Cd3Hg3Se2Te4 (space group P3m1) was studied in PET-MAD-S 1.6 (machine-learned potential) (remark: without LO-TO splitting), where its highest zone-center phonon frequency equals 182 cm-1.
Within rev-vdW-DF2, Pb2Sc2Se5 (space group P-3m1) (P-3m1 order with 29% unlike pairs) is found to have a lattice constant a of 4.051 Å, a lattice constant c of 16.74 Å, a density of 6.275 g/cm³ and a mean distance to the nearest neighbour of 2.826 Å.